NaSbSnTe$_{3}$ in C2/m / HSE06 / theoretical least direct gap 0.57 eV / theoretical band gap with spin-orbit coupling 0.30 eV
PdRb$_{2}$Se$_{2}$ in Immm, neutral vacant Pd site / r²SCAN+rVV10 / change of the net moment by a vacancy 0.00 μB
Ga$_{4}$Ti$_{3}$ in I4/mmm, (112) surface plane / r2SCAN (remark: on (112), next to Ti) / barrier to splitting adsorbed CH4 in r2SCAN 0.85 eV / barrier to splitting gaseous CH4 in r2SCAN 0.641 eV / energy of CH4's fragments side by side in r2SCAN -0.73 eV / transition-state energy for splitting CH4 in r2SCAN 0.64 eV
F$_{6}$SbTe$_{2}$ in P$\bar{1}$ / r²SCAN+rVV10 / density 4.90 g/cm³ / energy above competing phases 54 meV/atom / cohesive energy 3.47 eV/atom
clinopyroxene magnesium metagermanate / r2SCAN / formation energy -2.4 eV/atom [experiment: MgGeO3 (phase not stated): formation enthalpy = -1208.3 kJ/mol (298 K)]
digold sulfide (Au$_{2}$S) in Pn$\bar{3}$m / HSEsol / formation energy -0.1 eV/atom
K2CuCl5 in Pnma / r²SCAN+rVV10 / bulk modulus 25 GPa
Au$_{2}$Nb in P6/mmm, (10$\bar{1}$0) surface plane, slab: large / BEEF-vdW, on RPBE's structures / adsorption energy of CO by BEEF-vdW -2.01 eV